Calculated properties

MgPdIn3 (001) surface (I4mm) / r2SCAN+rVV10 / E_surf: 0.55 J/m²
SiCH4Br (Pbca) / HSE / calculated electronic band gap: 6.16 eV